Calculated properties

La3YAl4O12 (Im-3m) | PBE0+D3(BJ) (remark: doubtful: it includes the strain energy of another functional's geometry) | mixing energy relative to LaAlO3 and YAlO3 in the Pm-3m structure 3.950 meV/atom